First-principles data

DFT-HSE06 gives SrCu2Se2 (space group P-3m1) a conduction-band effective mass of 0.15 mₑ.
DFT-r2SCAN gives MoCo2 (space group Cmcm) (5 GPa) a unit cell dimension a of 2.581 Å, a cell length b of 13.18 Å, a c-axis lattice parameter of 4.077 Å, a mass density of 10.24 g/cm^3, an average nearest-neighbor distance ⟨dNN⟩ of 2.509 Å and a min. Mo–1NN distance of 2.504 Å.
DFT (LDA) gives Sr2Si3Al (space group P-6m2) a ΔHf of -0.43 eV atom⁻¹.
DFT-PBEsol predicts that BiAsO4 (bismuth(III) arsenate) (space group Pbcn) has a ΘD (elastic) of 357.1 K.
DFT-r2SCAN gives CrCu3 (space group Pm-3m) a ΔHf of 0.14 eV atom⁻¹.
PET-MAD-S 1.6 (machine-learned potential) predicts that La6Al3Zn2Cd (space group Cmmm) has a mean atomic volume of 27.6 Å3/atom.
DFT-r2SCAN gives TaTiN2 (space group P31m) an electron-phonon resistivity at 300 K of 84.4 μΩ-cm.
DFT-PBEsol gives CdIr3 (space group Imm2) a near-Fermi-level density of states (DOS, window half-width ≈ 0.4 eV) of 0.724 states/eV per atom and a highest Γ-point phonon frequency of the simulation cell of 231.9 cm^-1.
DFT-r2SCAN predicts that Sc3AlN4 (space group C2/m) (+0.75% (001) biaxial strain) has a d_max from N to its first coordination shell of 2.275 Å and an ε⊥ (normal to the (001) plane) of -0.455 %.
mBEEF predicts that CsLiCu2Br4 (space group I222) has a ΔHf of -1.21 eV atom⁻¹.
HISS+SOC predicts that TiPtS3Se (space group P3m1) (+1.6% biaxial strain in the (0001) plane) has a computed energy band gap of 0.70 eV.
DFT-HSE06 predicts that Zn3STe2 (space group P63mc) has a computed minimum direct energy gap of 1.333 eV and a hole effective mass mh* harmonically averaged over directions of 0.300 mₑ.